vdW-DF2 predicts that a sheet of orthorhombic YFBr2 (Immm) (3 monolayers) has an EA of 4.1 eV.
r2SCAN gives a trigonal ZrLaSbO6(11-20) slab (P312) (d_slab = 8.1 Å) an EA of 3.7 eV.
HSE06 gives the (110) surface of LaPdIn4 (Cmcm) (13.2 Å film) a computed band gap of 0.0 eV.
PBEsol gives NiV2O6 (Amm2) a net spin moment of 0.2 Bohr magnetons per atom.
r2SCAN predicts that Sc substituting for Zr (site 4 of 4) in Zr5Te6 (P-3m1) (1 in 15) has an electronic DOS in a window of about ±0.4 eV centered on the Fermi energy of 0.572 states/eV per atom.
r2SCAN gives neutral antisite gallium on the copper sublattice in orthorhombic GaCuPdO4 (Imma) (28-site supercell, all Δμ = 0 relative to the elemental phases) a defect formation energy of -2.0 eV.
vdW-DF-C09 predicts that a sheet of monoclinic Mn2GeBr6 (C2/m) (1 ML) has an EA of 4.5 eV.
PBEsol predicts that tetragonal Ga2ZnV (I-4m2) has a C13 of 64.01 GPa, a C33 of 225.0 GPa, a C44 of 80.47 GPa, a ν_VRH of 0.243, a longitudinal sound velocity vl (polycrystalline) of 5.579 km s⁻¹ and a transverse wave speed cT in a polycrystalline solid of 3.249 km s⁻¹.